Calculated properties

Crystal & Symmetry & System & Theory & Remark & Result & measured \\
\hline
alpha-WSnO$_4$ & - & - & HSE06 & - & calculated band gap 2.17 eV & band gap 1.7 eV (α (orthorhombic), indirect, approximate) \\
V$_2$Rh$_3$ & I4/mmm, No. 139 & - & rSCAN & - & calculated band gap 0.00 eV & - \\
BiFeO$_3$ & P4mm, No. 99 & -1.2% uniaxial strain parallel to [110] & PBEsol+U & - & net magnetic moment 0.00 μB/atom & BiFeO3 (perovskite): saturation moment per atom 0.01 μB (in a saturating field, 5 K, weak ferromagnetism of canted antiferromagnet, epitaxial film, SQUID magnetometry) \\
GeC$_2$O$_4$ & C2/c, No. 15 & - & LDA & doubtful & mean electron effective mass 3.57 m_e & - \\
Y$_2$CoNi$_4$Si$_3$ & P-4m2, No. 115 & -1% uniaxial strain parallel to [100] & TPSS & - & density of states within about 0.2 eV of the Fermi level 0.737 states/eV per atom; spin polarisation near the Fermi level -11.61 %; largest spin moment on one atom 1.620 μB & - \\
Cr$_5$B$_3$ & I4/mcm, No. 140 & - & TASK & - & density of states within about 0.4 eV of the Fermi level 0.734 states/eV per atom & - \\
NbPdSi & Pnma & +2.4% biaxial strain in the (010) plane & r2SCAN & - & longest distance from Pd to its first shell of neighbours 2.529 Å; strain normal to the (010) plane -2.965 % & - \\
TiSHCl & R3m & - & mBJ & - & hole mass (harmonic mean over directions) 1.067 m_e; median energy of the optical transitions 4.578 eV & - \\